Simulation summary

When HfV3O9 in Cc is calculated with r²SCANh, the theoretical direct band gap is 1.56 eV, the density ρ is 3.63 g/cm^3 and the signed distance to the hull of all other phases (positive above) is 50 meV per atom.

When the (010) AgInMo2O8 surface in C2 is calculated with r2SCAN, the surface energy γ is 0.24 J/m2.